Simulation summary

| Crystal | Case | Method | Remark | Energy of the transition state less that on the clean surface, both relative to the gas [eV] |
|---|---|---|---|---|
| dissociation step *SiH(CH₃)₃ → *SiH(CH₃)₂ + *CH₃ on Si/Mo(110) with 10.7 Si atoms per nm² already on the surface | 1.12 nm² cell | r2SCAN+rVV10//rev-vdW-DF2 | the same calculation in rev-vdW-DF2 missed its lab check on clean surfaces' barriers; the clean surface's value is doubtful; it binds differently on the clean surface | 0.56 |
| reaction Co(tmeda)Cl2* → Co(CH3N(CH2)CH2CH2N(CH3)CH3)Cl2* + H* on Co/Si-terminated CoSi(100) precovered with 5.1 CH3 per nm² | 1.56 nm² cell, tmeda: tetramethylethylenediamine | RPBE//rev-vdW-DF2 | the barrier may be too low, as DFT didn't follow the whole path; the clean surface was searched harder than the layer; it binds differently on the clean surface | 2.09 |
| reaction Rh(PF3)* → Rh* + PF3* on Si-terminated MnP-type RhSi(011) (axes b < a < c) precovered with 15.2 Si per nm² | 1.58 nm² cell | rev-vdW-DF2 | this method missed its lab check on clean surfaces' barriers; the surface itself rearranges; only an estimate, as no saddle converged; it binds differently on the clean surface | -1.05 |
| the reaction H2* → 2 H* on Rh(111) precovered with 7.9 NH per nm² | 1.01 nm² cell | rev-vdW-DF2 | this method missed its lab check on clean surfaces' barriers; the layer rearranges into a higher form than its reference, and a lower one may exist; it binds differently on the clean surface | 0.68 |
| formation of OH* and H* from H₂O* on the Ir(111) slab with Cp preadsorbed at a surface density of 1.9 nm⁻² | 1.61 nm² cell | r2SCAN+rVV10//rev-vdW-DF2 | the same calculation in rev-vdW-DF2 missed its lab check on clean surfaces' barriers; the layer has a lower arrangement that the search missed; counts from the reactant's rearranged layer; the top may be too high, as its layer is in a higher form than the reactant's; it binds differently on the clean surface; the clean surface's cell may differ in width | 0.09 |
| the reaction MoH2Cp2* → MoH2(cyclo[CCHCHCHCH])(Cp)* + H* on Si-terminated tetragonal MoSi2(112) precovered with 4.8 CH3 per nm² | 1.65 nm² cell | rev-vdW-DF2 | this method missed its lab check on clean surfaces' barriers; it binds differently on the clean surface | 1.16 |
| the reaction Ti(CH3)Cl3* + H* → TiCl3* + CH4* on Al-terminated Al3Ti(110) precovered with 17.1 H per nm² | 1.4 nm² cell | RPBE//rev-vdW-DF2 | the layer rearranges into a higher form than its reference, and a lower one may exist; the search may have missed a lower arrangement of the layer; it binds differently on the clean surface | 1.21 |
| formation of CH₃O* and H* from CH₃OH* on the Ru(0001) slab with Cp preadsorbed at a surface density of 1.9 nm⁻² | 1.59 nm² cell | r2SCAN+rVV10//rev-vdW-DF2 | the same calculation in rev-vdW-DF2 missed its lab check on clean surfaces' barriers; the clean surface's cell may differ in width | -0.11 |
| reaction Sc(MeCp)3* → Sc(MeCp)2* + (MeCp)* on Al/Sc-terminated Al3Sc(111) precovered with 2.5 CH3CH(CH2)CH3 per nm² | 2.03 nm² cell | r2SCAN+rVV10//rev-vdW-DF2 | the same calculation in rev-vdW-DF2 missed its lab check on clean surfaces' barriers; the barrier may be too high, as the path starts above the reactants' lowest state; only an estimate, as no saddle converged; the clean surface's value is doubtful | 0.59 |
| reaction Ti(N(CH3)2)2Cl2* → Ti(N(CH3)2)2Cl* + Cl* on Al-terminated γ-TiAl(110) precovered with 3.7 CH3CH(CH2)CH3 per nm² | 1.37 nm² cell | RPBE//rev-vdW-DF2 | the surface itself rearranges; may include the slab's own magnetism; the layer rearranges into a higher form than its reference, and a lower one may exist; may include a further rebuilding of the surface; getting through the layer probably has a higher barrier; it binds differently on the clean surface | 4.64 |
| elementary step SiH₃Cl* → SiH₃* + Cl* on NbSi₂(10-12) (Si termination) with CH₃O pre-adsorbed at 7.8 per nm² | 1.53 nm² cell | rev-vdW-DF2 | this method missed its lab check on clean surfaces' barriers; the saddle has no imaginary mode on a rigid slab; the surface itself rearranges; the layer rearranges into a higher form than its reference, and a lower one may exist; the barrier may be too low, as DFT didn't follow the whole path; it binds differently on the clean surface | 2.34 |
| Cl transfer to the surface (SiHCl₃* → SiHCl₂* + Cl*) on the Si-terminated TaSi₂(10-12) slab with a preadsorbed I layer of 6.5 atoms nm⁻² | 1.53 nm² cell | rev-vdW-DF2 | this method missed its lab check on clean surfaces' barriers; the surface itself rearranges; the layer rearranges into a higher form than its reference, and a lower one may exist; the search may have missed a lower arrangement of the layer; it binds differently on the clean surface | 2.33 |
| the reaction Si3H8* → SiH3SiH2SiH2* + H* on Si-terminated IrSi(011) (axes b < a < c) precovered with 8.9 Cl per nm² | 1.57 nm² cell | rev-vdW-DF2 | this method missed its lab check on clean surfaces' barriers; the saddle has no imaginary mode on a rigid slab; DFT didn't follow the whole path; it binds differently on the clean surface; the clean surface's value is doubtful | 0.52 |
| Si₂Cl₆* → SiCl₂SiCl₃* + Cl* on δ-Ni₂Si(100) (axes b < a < c), Ni termination, 22.9 Ni per nm² precoverage | 1.05 nm² cell | rev-vdW-DF2 | this method missed its lab check on clean surfaces' barriers; the saddle is mainly another motion than the bond's breaking; the clean surface's value is doubtful | -0.35 |
| reaction Co(CO)* → Co* + CO* on Si-terminated CoSi2(111) precovered with 2.7 Co per nm² | 1.12 nm² cell | rev-vdW-DF2 | this method missed its lab check on clean surfaces' barriers; only an estimate, as no saddle converged | -0.29 |
| Si₂Cl₆* → SiCl₂SiCl₃* + Cl* elementary reaction on Si-terminated PtSi ((011) facet, axes b < a < c) with an Pt precoverage of 17.7 per nm² | 1.58 nm² cell | RPBE//rev-vdW-DF2 | it binds differently on the clean surface | -0.26 |